Calculated properties

compound	space group	case	functional	remark	result
Zr3S4Te2	P-3m1	-	vdW-DF-cx	-	near-Fermi-level density of states (DOS, window half-width ≈ 0.2 eV) 0.256 states/eV per atom
TaNbAl6	P4/mmm	on the lattice of TaNbW6	BEEF-vdW	-	near-Fermi-level density of states (DOS, window half-width ≈ 0.2 eV) 1.066 states/eV per atom
BaMgZnAl	F-43m	at 1.5 GPa	DFT-r2SCAN	-	near-Fermi-level density of states (DOS, window half-width ≈ 0.2 eV) 0.428 states/eV per atom; average band velocity magnitude at EF 7.317 10⁵ m/s
Hf3TiPd2	P4mm	under biaxial strain of -0.8% in the (001) plane	DFT-PBEsol	-	near-Fermi-level density of states (DOS, window half-width ≈ 0.2 eV) 0.675 states/eV per atom; E(ε) − E(0) 0.761 meV per atom; avg. in-plane stress (+ = tension) -0.887 GPa
Ni2Sn3	P-3m1	-	DFT-HSE06	-	near-Fermi-level density of states (DOS, window half-width ≈ 0.2 eV) 0.379 states/eV per atom
In2Au4AsBi	Fmmm	constrained to the In2Au4SbBi lattice	DFT-PBEsol	doubtful	near-Fermi-level density of states (DOS, window half-width ≈ 0.2 eV) 0.484 states/eV per atom
Zr3MnO	Pm-3m	-2% uniaxial deformation along [110]	DFT-HSE06	-	near-Fermi-level density of states (DOS, window half-width ≈ 0.2 eV) 0.517 states/eV per atom; spin polarisation near the Fermi level -33.73 %; maximum local spin moment 4.414 μB; E(ε) − E(0) 3.992 meV per atom; uniaxial stress (tension positive) -3.653 GPa
Ti3Te4	R-3m	-	r2SCAN+rVV10	-	near-Fermi-level density of states (DOS, window half-width ≈ 0.2 eV) 0.678 states/eV per atom; spin polarisation near the Fermi level 84.35 %; maximum local spin moment 1.552 μB